Calculated properties

compound  system  method  Wiberg bond index (WBI) of the Zr–O(alcohol) bond to the ligand  lowest Zr–O(carboxyl) Wiberg bond index  highest Zr–O(carboxyl) Wiberg bond order  smallest WBI between Zr and a coordinated water molecule  largest Wiberg index between zirconium and any aqua ligand
aqueous [Zr(C6H5O7)(H2O)5]⁺  square antiprismatic, singlet, ligand bound by 1 alcohol O and 2 carboxyl O, protonated at carboxyl O; ligand, in any protonation state: citrate  ωB97M-V/SMD//B3LYP-D4 with no outer waters  0.81  0.51  0.52  0.30  0.35